First-principles data

According to r2SCAN meta-GGA, BaZn5 (P6/mmm, No. 191) has a hyperbolic window width of 0.00 eV and an average imaginary part of the interband relative permittivity (800–2500 nm) of 37. According to r2SCAN meta-GGA, Ce3ZnAlS7 (P63, No. 173) has an electron effective mass along [001] of 12 m_e. According to r2SCAN meta-GGA, Ru2Ge3 (Pbcn, No. 60) has a number of 4d electrons per ruthenium atom in filled states of 7.5, a DOS-weighted average of E − E_VBM over occupied Ru 4d states of -2.75 eV, a number of 4s electrons per germanium atom in filled states of 1.4, a DOS-weighted average of E − E_VBM over occupied Ge 4s states of -8.90 eV, a number of 4p electrons per germanium atom in filled states of 2.5 and a DOS-weighted average of E − E_VBM over occupied Ge 4p states of -4.00 eV. According to r2SCAN+rVV10, CsAcTiS4 (P21/m, No. 11) has an atomic volume of 30 Å³/atom. At the HSE06 hybrid DFT level, PuTiI4 (C2/m, No. 12) shows a size of the largest magnetic moment inside any plutonium atomic sphere of 5.60 Bohr magnetons and a size of the largest magnetic moment inside any titanium atomic sphere of 1.74 Bohr magnetons. At the r2SCAN shifted to the HSE06 gap level, RbCrTeO6 (P312, No. 149) shows a refractive index at 589 nm (E ⊥ c) of 2.16 and a real part of the refractive index for E ∥ c at 589 nm of 1.96. At the r2SCAN meta-GGA level, KIrZnH6 (P312, No. 149) shows a number of 1s electrons per hydrogen atom in filled states of 1.3 and a DOS-weighted average of E − E_VBM over occupied H 1s states of -3.18 eV. At the r2SCAN+rVV10 level, La6PtSe5 (C2/m, No. 12) shows an unscreened free-carrier plasma energy ħω_p of 1.65 eV, a lowest of the three principal unscreened plasma energies of 1.54 eV, an energy of the lowest-lying plasmon of 11.55 eV, a Q_LSP (−ε′/ε″) at 633 nm of 0.33, a percentage of solar radiation absorbed by an opaque slab of 54 % and a T_vis of a 10 nm film of 75 %. According to r2SCAN meta-GGA, RbSrInO3 (Cmcm, No. 63) has a number of 2p electrons per oxygen atom in filled states of 5.2 and a DOS-weighted average of E − E_VBM over occupied O 2p states of -1.11 eV. At the r2SCAN+rVV10 level, SrInBi (Pnma, No. 62) shows a product of resistivity and electron mean free path along the least favourable axis of 183 ×10⁻¹⁶ Ω m². At the r2SCAN meta-GGA level, La2LuRhO6 (P21/c, No. 14) shows an electron effective mass of 1.30 m_e. At the r2SCAN meta-GGA level, KTa5O13 (Pbcm, No. 57) shows a spin-orbit-corrected cohesive energy E_coh of 7.03 eV atom⁻¹. According to r2SCAN meta-GGA, YbNiGe2 (Immm, No. 71) has a real part ε1 of the complex permittivity for 633 nm light of -0.01 and an imaginary relative permittivity (2nk) at 633 nm of 17. At the r2SCAN meta-GGA level, Ti4GaSiN2 (P-6m2, No. 187) shows a plasma frequency of 4.09 eV, a root-mean-square Fermi velocity of 4.17 ×10⁵ m/s, a ρ·λ of 13.4 ×10⁻¹⁶ Ω m², a lowest Drude plasma frequency of 2.91 eV, a plasma frequency along the direction where it is highest of 4.57 eV and a resistivity × MFP along the best axis of 11.7 ×10⁻¹⁶ Ω m². At the r2SCAN meta-GGA level, Ni8GaAs2 (C2/m) shows a DOS at EF of 0.68 per eV per atom. According to r2SCAN meta-GGA, Cu4O(PO4)2 (Pnma, No. 62) has a slope of Eg versus pressure of -0.4 meV/GPa, a calculated volumetric deformation potential of the energy gap of 0.04 eV, a calculated hydrostatic deformation potential of the lowest direct gap (dE/d ln V) of 0.38 eV, a log-log slope of magnetic moment versus volume of 0.01 and a bulk modulus −V(∂P/∂V) of 102 GPa. According to r2SCAN meta-GGA, ScVRu2 (Fm-3m) has an average net Bader charge per Sc atom of 1.50 e, an average net Bader charge per V atom of 1.05 e and an average net Bader charge per Ru atom of -1.27 e. According to r2SCAN+rVV10, Rb3Ce2PuTe6 (C2/m, No. 12) has a magnetization of 0.074 T. At the r2SCAN+U level, Cs2LiCr3F12 (R-3m, No. 166) shows an electron effective mass for density of states calculations of 6.8 m_e, a NC (300 K) of 4.4e+20 per cm³, a gap to the next-higher conduction band in the same spin channel of 0.00 eV, an energy offset to the CBM of the other spin channel of 0.98 eV, an effective mass of a hole (m*h) of 16 m_e and a hole DOS effective mass of 19 m_e. According to r2SCAN meta-GGA, Y3GaSi (Cmmm, No. 65) has a main component Vzz of the EFG tensor at Ga of -3.99 ×10²¹ V/m², a Ga quadrupolar asymmetry parameter ηQ of 0.43, a Ga quadrupolar coupling magnitude of 16.5 MHz, a highest-frequency Ga NQR line of 8.49 MHz, a main component Vzz of the EFG tensor at Si of 2.88 ×10²¹ V/m² and a Si quadrupolar asymmetry parameter ηQ of 0.43. At the r2SCAN meta-GGA level, Ba2Au4Ge5 (Fmmm) shows a closest Au–Ge contact distance of 2.57 Å and a closest Ba–Au contact distance of 3.51 Å. At the r2SCAN meta-GGA level, Ho2CoGe2 (C2/m) shows a number of 4p electrons per germanium atom in filled states of 3.1 and an occupied Ge 4p band center relative to the Fermi level of -2.90 eV. At the r2SCAN meta-GGA level, FeIn2S4 (Fd-3m) shows a largest sphere-integrated spin magnetic moment of 3.33 Bohr magnetons. At the r2SCAN+rVV10 level, FrK4Br5 (Immm, No. 71) shows a valence-band separation Ev1 − Ev2 of 0.06 eV.